We ran MACE-MPA-0+D3(BJ) (machine-learned potential) on a two-dimensional structure of HfPt2S3Se3 (space group Cm) (1 layer) and found that its ΔEf is -0.60 eV/atom.
We ran hybrid DFT (HSE06) on VW7Mo4Pd4 (space group I4mm) and found that its ΔEf is 0.03 eV/atom.
We ran DFT (PBEsol) on a two-dimensional structure of VPt3S4Se4 (remark: doubtful) and found that its work function is 5.13 eV.
We ran DFT (r2SCAN) on the point defect Se_Te (5-fold site) in CsRbTe3 (space group Cc) (1 in 18) and found that its calculated largest gap near EF is 0.719 eV and its calculated gap between the highest occupied and lowest unoccupied levels is 0.719 eV.
We ran r²SCAN+rVV10 on the point defect Zr_Sc in MgScCrS4 (space group Imma) (1 in 4) and found that its substitution energy E_sub is 1.21 eV.
When a (110)-oriented film of Hf3MoRu2 (about 11 Å thick, with Co for the outermost Ru) is calculated with hybrid DFT (HSE06), the calculated electronic band gap is 0.00 eV.
We ran DFT (r2SCAN) on the (001) surface of Hf6CuZn5 (space group Immm) (6.9 Å film) and found that its work function is 4.43 eV.
When Rb3TaSe2Po2 (110) (space group Fmm2) (21.2 Å film) is calculated with DFT (LDA) (remark: doubtful: the cell isn't fully relaxed), the ionization potential (IP) is 4.88 eV.
When Li2AcBS4 (space group I-42m) is calculated with DFT (PBEsol), the directional harmonic mean hole mass ⟨1/mh*⟩⁻¹ is 0.733 m₀, the Hill-averaged shear modulus GH is 35.01 GPa, the VRH Young's modulus is 89.57 GPa, the elastic stiffness constant C11 is 120.1 GPa and the elastic stiffness constant C12 is 43.42 GPa.
We ran DFT (PBEsol) on barium titanium selenide (11-20) (space group P3m1) (6.8 Å film) and found that its ⟨dNN⟩ is 2.549 angstrom, its extent of the slab's atomic coordinates along the surface normal is 6.455 angstrom and its shortest interatomic distance is 2.300 angstrom.
When the point defect Cd_Hg (site 1 of 2) in Hg3ZrSe2Cl6 (space group P2_1/c) (1 in 6) is calculated with HSE06+D3(BJ), the calculated largest gap near EF is 3.580 eV and the calculated gap between the highest occupied and lowest unoccupied levels is 3.580 eV.
When the (100) surface of CaRh2Al2 (space group P4/mbm) (11.1 Å film) is calculated with DFT (r2SCAN), the N(E) within ~0.2 eV of EF is 0.375 states/eV per atom.